Zr2Ir (Fd-3m) by DFT-r2SCAN → volumetric mass density 10.19 g/cm³, decomposition energy (negative if stable) 71 meV per atom, crystal binding energy relative to isolated atoms 6.86 eV per atom, DOS at the Fermi level 1.03 per eV per atom